Task: estimate the r2SCAN meta-GGA result for Ni2ScSbO6 (space group R3).
Answer: energy liberated by reaction with solid Al 5.15 eV per Al atom and relative mass increase Δm/m0 for the first Al uptake step 3.5 %

Q: What does r2SCAN meta-GGA give for Tb3Al (space group Pm-3m) (remark: the crystal is unstable)?
A: The energy liberated by reaction with solid Al is 1.24 eV per Al atom.

Q: What does r2SCAN meta-GGA give for La3BiO6 (space group Ia-3, #206) (remark: the crystal is unstable)?
A: The energy liberated by reaction with solid Al is 5.91 eV per Al atom.

Q: What does r2SCAN meta-GGA give for VCrSi4 (space group P2) (remark: the crystal is unstable)?
A: The energy liberated by reaction with solid Al is 0.05 eV per Al atom.